First-principles data

According to HSE, Pb_Ag in LaAu4Ag2 in I4/mmm, #139 (25% Pb-doped) has a density of states within about 0.4 eV of the Fermi level of 0.347 states/eV per atom.
At the GGA-PBEsol level, skutterudite YRu4P12 shows a density of states within about 0.4 eV of the Fermi level of 0.184 states/eV per atom.
At the r²SCAN level, CuPdAu10 in C2/m (remark: doubtful: it includes the strain energy of another functional's geometry) shows a formation energy of -0.03 eV/atom.
According to PET-OMAD-S (machine-learned potential), P_C in MAX-phase Ta2GaC (1 out of 8) has a substitution energy of 1.79 eV.
According to rVV10, HgGaTeI in P3m1 has an elastic constant C13 of 15.46 GPa, an elastic constant C33 of 34.09 GPa, an elastic constant C44 of 10.71 GPa and a Poisson's ratio (Hill average) of 0.286.
According to HSEsol, a (11-20)-oriented Y2ScN3 surface in P-3m1, #164 (6.7 Å thick layer) has an electron affinity of 1.54 eV.
According to HSE, a (110)-oriented TaMn surface in Pm-3m, #221 (8.6 Å thick layer) has a work function of 4.79 eV.
According to HISS, Mg3Y2Co2 in Cmmm, #65 has a calculated band gap of 0.00 eV.
At the r²SCAN level, F_O (site 1 of 2) in La6CN2O3 in C2/m, #12 (11.1% F-doped) shows a density of states within about 0.4 eV of the Fermi level of 0.268 states/eV per atom.
At the r2SCAN+SOC level, the (001) surface of SrPd4Si2 in P42/mnm (5.6 Å film) (remark: doubtful: it includes the strain energy of another functional's geometry) shows a surface energy of 1.32 J/m2.
According to MEAM (force field), the (001) surface of NiCu in C2/m (15.4 Å film) has a surface energy of 1.74 J/m2.
According to WC, a (11-20)-oriented Ba2NiZn surface in R3m, #160 (4.3 Å thick layer) has a calculated band gap of 0.00 eV.